Task: estimate the PBEsol result for MoPt3Cu2 [P4/mmm].
Answer: volume 13.8 Å³/atom

Q: What does r2SCAN give for Ti2AlN [P63/mmc] (+1.6% uniaxial strain along [0001], other dimensions held)?
A: The mean distance to the nearest neighbour is 2.279 Å, the shortest distance from Ti to its first shell of neighbours is 2.087 Å and the longest distance from Ti to its first shell of neighbours is 2.087 Å.

Task: estimate the MS-PBEl result for Rb4HfSe4 [I-42m].
Answer: calculated smallest direct gap 2.880 eV

Task: estimate the rev-vdW-DF2 result for Sn3WTe2S2Se4 [Pm].
Answer: volume 26.0 Å³/atom